CoNi7 [Fm-3m, No. 225], neutral Ni-site vacancy (V_Ni) (next to 2 Co and 10 Ni), in the nickel-rich limit, using a cell of 32 atoms / r2SCAN (remark: doubtful: it includes the strain energy of another functional's geometry) / defect formation energy 1.57 eV
spodumene (LiAlSi2O6), (001)-oriented surface, 9.8-Å-thick slab / SevenNet-l3i5 (machine-learned potential) / surface energy 1.34 J m⁻²